* film of RbCaF3(110) on GaAs(110): r²SCAN+rVV10 work per unit area to separate the interface into two free surfaces 0.804 J m⁻², shortest interatomic distance across the interface 1.92 Å, dipole potential step across the interface -1.48 eV